DFT results

compound  space group  system  functional  remark  result
Ir2SbAsTe2  P21  -  MACE-MPA-0 (machine-learned potential)  -  formation energy -0.41 eV per atom
L12 Pt3In  Pm-3m  (111) surface, 4.6 Å film  DFT (PBEsol)  -  γ_surf 1.59 J m⁻²
Ga4NPAs2  Pmm2, orthorhombic  silicon-for-phosphorus substitution (SiP), on 1 of 4 sublattice sites  r2SCAN meta-GGA  -  cell length a 3.733 angstrom; unit-cell parameter b 7.605 angstrom; cell length c 5.327 angstrom; mean distance between the dopant and its 4 nearest neighbours 2.391 angstrom; per-atom volume change ΔV/V_0 0.318 %
Mg6La2Ge3  P-62m  (10-10) surface, 21.3 Å film  LDA+SOC  -  vacuum work function 3.89 eV
Sn2HfSc3C2  P3m1, trigonal  (11-20) slab, thickness t = 5.0 Å  r2SCAN meta-GGA  -  average nearest-neighbor distance ⟨d_NN⟩ 2.373 angstrom; z_max − z_min of the slab's atomic positions 3.234 angstrom; minimum nearest-neighbour distance 2.110 angstrom
CeIr2Sn2  P4/nmm  (100) surface, 8.8 Å film  DFT (PBEsol)  -  vacuum work function 4.20 eV
ordered GaAs0.375Sb0.625  Amm2, orthorhombic  -  HSE06 hybrid DFT  -  calculated maximum gap around the Fermi energy 0.652 eV; calculated energy separation between the highest filled and lowest empty states 0.652 eV
SnGeO2  Pc  -  r2SCAN+rVV10  -  mass density 5.385 g/cm³; average nearest-neighbor distance ⟨d_NN⟩ 1.961 angstrom; cell length a 4.893 angstrom; unit-cell parameter b 5.460 angstrom; cell length c 5.157 angstrom; lattice parameter β (conventional cell) 91.49 deg
WCo2Si2  I4/mmm, tetragonal  (100) slab, thickness t = 3.5 Å  HSE12s  doubtful  vacuum work function 4.22 eV
NiAs-type ScTe  P63/mmc  Cd substituting for Sc, 1 in 24  r2SCAN meta-GGA  -  ΔE_sub 1.94 eV
Co2HfSi2  I4/mmm  Fe substituting for Co, 1 in 10  r2SCAN meta-GGA  -  ΔE_sub 0.55 eV
TiZr2HfN4  P3m1, trigonal  tantalum-for-zirconium substitution (TaZr) (site 2 of 2), on 1 of 8 sublattice sites  r2SCAN+SOC  -  electronic density of states near the Fermi level (within about 0.4 eV) 0.296 states/eV per atom